Q: What does r2SCAN give for Ti4VS5 (P-6m2)?
A: The magnetic moment is 0.00 Bohr magnetons per atom.

Task: estimate the r2SCAN+rVV10 result for Sr3Ge2As4 (C2/c).
Answer: formation enthalpy -0.95 eV per atom

Q: What does AFQMC on cohesion (against r2SCAN) give for α-magnesium sesquicarbide?
A: The change in cohesive energy on going from DFT to auxiliary-field QMC is -0.13 eV per atom.

Task: estimate the PBEsol+U+V result for NiAuF6 (#148) (element: Ni).
Answer: average linear-response Hubbard U 9.45 eV, mean extended Hubbard parameter V for metal–ligand pairs (linear response) 1.43 eV and d character of the VBM (PBEsol+U+V) 29 %